DFT results

compound & symmetry & functional & result \\
\hline
Pt$_5$Cu$_4$Ge & P4/m, No. 83 & DFT (r2SCAN) & net spin moment 0.0 μ_B/atom \\
SrSbSe3 & P212121 & r2SCAN+rVV10 & net spin moment 0.0 μ_B/atom \\
RbCd$_4$As$_3$ (10-14) surface & R-3m, No. 166 & the study of adsorption in HSE06+D4 (starting from r2SCAN's structures) & HSE06-D4 adsorption energy of CO -0.19 eV \\
Ba$_3$GeO & Pnma, No. 62 & r2SCAN+rVV10 & modulus of elasticity in shear 23 GPa; elastic modulus (E) 59 GPa \\
NaTlS$_3$ & Cm, No. 8 & r2SCAN+rVV10 & enthalpy of formation -0.5 eV per atom \\
Ca$_2$Pt$_7$AlP$_3$ & I-4m2, No. 119 & DFT (r2SCAN) & enthalpy of formation -1.0 eV per atom \\
In$_2$Te$_2$S & R3m, No. 160 & hybrid DFT (HSE06) & calculated smallest direct gap 1.35 eV; calculated band gap including spin-orbit coupling 1.05 eV \\
CsThSe2 & P63/mmc & r2SCAN+rVV10 & enthalpy of formation -1.8 eV per atom \\